## low-density a-InGaZnO4 (ρ = 5.53 g/cm³), O atom (neighbours Ga at 1.83 Å (which has 4 O), In at 2.13 Å (5 O), In at 2.13 Å (5 O)), defect-free, quenched sample 4, 1 eV broadening, energy scale calibrated to ZnO's measured peak
r2SCAN with half a core hole results
remark: not checked against measurements; a learned potential made the glass
O K-edge XAS peak cross-section (1st of 2 peaks): 1.11 Mb
O K-edge XANES peak height (absolute cross section, 2nd of 2 peaks): 1.17 Mb

## amorphous phase of In-Ga-Zn-O with 1:1:2 cation stoichiometry, O atom (neighbours Ga at 1.80 Å (which has 4 O), Ga at 1.84 Å (4 O), Zn at 2.07 Å (4 O)), defect-free, quenched sample 2, 1 eV broadening, energy scale calibrated to ZnO's measured peak
r2SCAN with half a core hole results
remark: not checked against measurements; a learned potential made the glass
O K-edge XAS peak cross-section (1st of 2 peaks): 1.43 Mb
O K-edge XANES peak height (absolute cross section, 2nd of 2 peaks): 1.01 Mb

## amorphous In2O3, O atom (neighbours In at 2.09 Å (which has 5 O), In at 2.12 Å (5 O), In at 2.23 Å (7 O)), defect-free, quenched sample 1, 1 eV broadening, energy scale calibrated to ZnO's measured peak
r2SCAN with a full core hole results
remark: not checked against measurements; a learned potential made the glass
O K-edge XAS peak cross-section (1st of 4 peaks): 1.04 Mb
O K-edge XANES peak height (absolute cross section, 2nd of 4 peaks): 0.68 Mb
photoabsorption cross-section σ at the 3rd of 4 O K-edge peaks: 0.80 Mb
O K-edge NEXAFS peak height (absolute cross section, 4th of 4 peaks): 0.49 Mb

## amorphous In-Ga-Zn oxide (In:Ga:Zn = 1:3:2), O atom (neighbours Ga at 1.84 Å (which has 5 O), Ga at 1.85 Å (4 O), In at 2.21 Å (5 O)), defect-free, quenched sample 2, rearranged to a lower form, 1 eV broadening, energy scale calibrated to ZnO's measured peak
r2SCAN with a full core hole results
remark: not checked against measurements; a learned potential made the glass
O K-edge XAS peak cross-section (1st of 4 peaks): 1.02 Mb
O K-edge XANES peak height (absolute cross section, 2nd of 4 peaks): 0.89 Mb
photoabsorption cross-section σ at the 3rd of 4 O K-edge peaks: 0.61 Mb
O K-edge NEXAFS peak height (absolute cross section, 4th of 4 peaks): 0.44 Mb

## amorphous In-Ga-Zn oxide (In:Ga:Zn = 1:3:6), mean spectrum of 8 random O atoms, defect-free, quenched sample 2, 1 eV broadening, energy scale calibrated to ZnO's measured peak
LAK with a full core hole on r2SCAN geometries results
remark: not checked against measurements; a learned potential made the glass
peak photoabsorption cross section in the single-peaked O K-edge spectrum: 1.01 Mb

## amorphous In-Ga-Zn oxide (In:Ga:Zn = 1:2:1), O atom (neighbours Zn at 1.96 Å (which has 4 O), In at 2.10 Å (5 O), Ga at 2.14 Å (5 O), In at 2.16 Å (6 O)), defect-free, quenched sample 2, 1 eV broadening, energy scale calibrated to ZnO's measured peak
r2SCAN with a full core hole results
remark: not checked against measurements; a learned potential made the glass
O K-edge XAS peak cross-section (1st of 2 peaks): 0.99 Mb
O K-edge XANES peak height (absolute cross section, 2nd of 2 peaks): 0.88 Mb

## a-In-Zn-O (cation ratio In:Zn = 1:3), O atom (neighbours Zn at 1.94 Å (which has 4 O), Zn at 1.99 Å (4 O), Zn at 2.00 Å (4 O), Zn at 2.22 Å (5 O)), defect-free, quenched sample 2, 1 eV broadening, energy scale calibrated to ZnO's measured peak
LAK with a full core hole on r2SCAN geometries results
remark: not checked against measurements; a learned potential made the glass
O K-edge XAS peak cross-section (1st of 3 peaks): 1.06 Mb
O K-edge XANES peak height (absolute cross section, 2nd of 3 peaks): 0.40 Mb
photoabsorption cross-section σ at the 3rd of 3 O K-edge peaks: 0.44 Mb

## a-In-Zn-O (cation ratio In:Zn = 1:1), O atom (neighbours In at 1.97 Å (which has 5 O), In at 2.08 Å (6 O), In at 2.12 Å (6 O); 3.8 Å from the defect) at an O vacancy (charge +2; the missing O was bonded to 3 In and 1 Zn; nearest metals In at 2.1 Å, Zn at 2.5 Å, In at 2.6 Å, In at 2.6 Å and In at 3.5 Å), 1 eV broadening, energy scale calibrated to ZnO's measured peak
r2SCAN with half a core hole results
remark: not checked against measurements; a learned potential made the glass; includes a lasting rearrangement of the glass
O K-edge XAS peak cross-section (1st of 4 peaks): 1.14 Mb
O K-edge XANES peak height (absolute cross section, 2nd of 4 peaks): 0.76 Mb
photoabsorption cross-section σ at the 3rd of 4 O K-edge peaks: 0.72 Mb
O K-edge NEXAFS peak height (absolute cross section, 4th of 4 peaks): 0.66 Mb